DFT results

Crystal & Symmetry & System & Functional & Remark & Result \\
\hline
Ge$_{2}$Si$_{5}$C & I$\bar{4}$ & arsenic substitutional on silicon (next to 4 Si), substitution level 1/20 & WC & doubtful: it includes the strain energy of another functional's geometry & substitution energy 0.11 eV \\
CrMo$_{3}$C$_{2}$N$_{2}$ & P$\bar{6}$m2 & - & SevenNet-l3i5 (machine-learned potential) & - & energy of formation -0.22 eV/atom \\